| Formula | Space group | Theory | Atomic volume [Å^3/atom] |
|---|---|---|---|
| ZrTa<sub>2</sub>AlC<sub>2</sub> | P6<sub>3</sub>/mmc | PET-OMAD-S (machine-learned potential) | 14 |